| Compound | Case | Theory | Remark | Average Sc bond length [Å] | Shortest Sc–X bond (X = any bonded atom) [Å] | Sc effective coordination number | Maximum displacement of scandium atoms from their ideal sites [Å] | Maximum displacement of oxygen atoms from their ideal sites [Å] |
|---|---|---|---|---|---|---|---|---|
| perovskite BaZrO3 supercell of 8 formula units with 1 Zr replaced by Sc and another 1 by Ta | lowest arrangement found, stress-free, space group P4/mmm | r²SCAN+rVV10 | not checked against measurements; its symmetry isn't settled | 2.117 | 2.088 | 5.9 | 0.00 | 0.11 |